HSE06 predicts that Se substituting for N (next to 2 Ti and 2 Zr) in ZrTi2N4 [Cmcm] (1 in 24) (remark: doubtful: it includes the strain energy of another functional's geometry) has a substitutional energy of 2.19 eV.

MACE-MPA-0 (machine-learned potential) gives a Pb atom occupying a Si lattice site in MgCu2SiSe4 [Pmn21] (1 in 4) a substitutional energy of 1.04 eV.

AM05 gives a P atom occupying a N lattice site in RbVN2 [Fd-3m] (1 in 16) (remark: doubtful: it includes the strain energy of another functional's geometry) a substitutional energy of 1.46 eV.

AM05 predicts that Zn substituting for Mn in V2MoMn [Fm-3m] (1 in 8) (remark: doubtful: it includes the strain energy of another functional's geometry) has a substitutional energy of 1.05 eV.

PET-OMat-S (machine-learned potential) predicts that Ge substituting for In in Ba5Pt2In [Fmmm] (1 in 4) has a substitutional energy of -0.22 eV.

PBEsol predicts that Ga substituting for Zn in Ta4ZnC2P [P-6m2] (1 in 4) has a substitutional energy of -0.67 eV.

MACE-MPA-0 (machine-learned potential) predicts that Ga substituting for Ni in Ti2Ni [Fd-3m] (1 in 8) has a substitutional energy of -0.11 eV.

r2SCAN gives a Ni atom occupying a Se lattice site (site 1 of 3) in HfSe3 [P21/m] (1 in 24) (remark: doubtful: it includes the strain energy of another functional's geometry) a substitutional energy of 0.96 eV.

r2SCAN gives an In atom occupying a Ga lattice site in Zr3Ru4Ga [R-3m] (1 in 4) a substitutional energy of 0.47 eV.

r2SCAN+D3(BJ)-ATM gives a Cd atom occupying a Ga lattice site in Rh7Ga [Fm-3m] (1 in 4) a substitutional energy of 1.51 eV.

r2SCAN gives an In atom occupying a Sn lattice site in Fe2CoSn [F-43m] (1 in 8) a substitutional energy of 0.24 eV.

LDA predicts that P substituting for Se (3-fold site) in Se2Cl [C2/m] (1 in 24) (remark: doubtful: it includes the strain energy of another functional's geometry) has a substitutional energy of -0.09 eV.

N12 gives a Cu atom occupying an Ir lattice site in D019 MoIr3 (1 in 18) (remark: doubtful: it includes the strain energy of another functional's geometry) a substitutional energy of 1.04 eV.

PBEsol gives a Mo atom occupying a Nb lattice site in Zr3NbC2N2 [R-3m] (1 in 4) a substitutional energy of 1.31 eV.

r2SCAN+rVV10 gives a Sb atom occupying a Si lattice site in langasite-type Sr3Fe3Si2NbO14 (1 in 6) (remark: not the ground state; doubtful: it includes the strain energy of another functional's geometry) a substitutional energy of 6.42 eV.

PBEsol predicts that a Ga atom occupying a Sn lattice site in WSnO4 [P213] (1 in 4) has a substitutional energy of 1.15 eV.

HSE06 predicts that an In atom occupying a Cd lattice site (site 1 of 5) in Cd5ZnSe6 [P1] (1 in 10) (remark: doubtful: it includes the strain energy of another functional's geometry) has a substitutional energy of 1.13 eV.

r2SCAN gives S substituting for Sb (site 3 of 4) in In5Ga2Sb7 [I-4m2] (1 in 14) a substitutional energy of -0.09 eV.

rVV10 gives a Cl atom occupying an O lattice site in NiC4N2H8O4 [C2/m] (1 in 8) a substitutional energy of 3.09 eV.

PBEsol predicts that Ga substituting for Al (next to 2 Co and 6 Ru) in Ru2CoAl3 [Fmmm] (1 in 12) has a substitutional energy of 0.60 eV.

HSE06 gives Ag substituting for In in Hf6RuIn2 [P-62m] (1 in 6) a substitutional energy of 1.24 eV.

PBEsol predicts that an Al atom occupying an In lattice site (site 2 of 4) in ordered BaIn2.5Ga1.5 [C222] (1 in 15) has a substitutional energy of 0.27 eV.

rVV10 predicts that a Sb atom occupying a Sn lattice site (next to 6 S) in NbSnS3Se [P3m1] (1 in 6) has a substitutional energy of 1.00 eV.

WC predicts that a Cu atom occupying a Mn lattice site in Mn2Cr3GaS8 [R-3m] (1 in 4) (remark: doubtful: it includes the strain energy of another functional's geometry) has a substitutional energy of 0.64 eV.